RbI₂ [#2]
functional: r²SCAN
minimum interband spacing to the next-higher band over near-edge electron states: 0.02 eV
minimum VB1–VB2 splitting over states near the VBM: 0.03 eV
average in-plane electron effective mass (r2SCAN): 0.18 mₑ

cesium tungstate [#164]
functional: r²SCAN
formation energy: -2.36 eV atom⁻¹